With B3LYP-D4/C-PCM with no outer waters, we obtain for [Bi(OH)3](aq) (trigonal pyramidal, S = 0) a shortest Bi–O(hydroxide) distance of 2.138 Å and a longest Bi–O(hydroxide) bond length of 2.149 Å.